DFT results

* thallium-doped 4H-SiC (P6_3mc) containing 1.3×10²¹ cm⁻³ of substitutional Tl_Si (2.78% of that sublattice), ordered neutral h-site dopants, 4 C neighbors, undoped-host lattice (r2SCAN), site sym. 3m, w/o SOC: TASK on r²SCAN geometries (remark: not checked against measurements; another form is close in energy, and other methods may prefer it; its carriers are neither clearly free nor bound) dopant-induced CB edge shift (host-core reference) 0.117 eV, Bloch character retained by the conduction band edge 95 %, proportion of the CBM wavefunction residing on Tl 1.4 %, exchange splitting of the conduction band minimum (minority minus majority spin) 0.012 eV
* rhombohedral (R3m) InGaZnO4 in which 6.25% of the Ga is replaced by B ([B] = 7.7×10²⁰ cm⁻³), crystal with separate Ga and Zn layers, neutral dopants in a periodic supercell, undoped r2SCAN lattice parameters, Cs site symmetry, without SOC: LAK on r²SCAN geometries (remark: not checked against measurements) dopant-induced CB edge shift (host-core reference) -0.026 eV, Bloch character retained by the conduction band edge 96 %, proportion of the CBM wavefunction residing on B 0.5 %